Computed values

| compound | space group | case | method | density of states within about 0.4 eV of the Fermi energy [states/eV per atom] |
|---|---|---|---|---|
| TiIr2Cu | P4/mmm | Pd substituting for Cu, 1 in 8 | HISS | 0.561 |
| Nb₄AlC₃ | No. 194 | P-on-C substitution (site 1 of 2), 16.7% P | vdW-DF2 | 0.428 |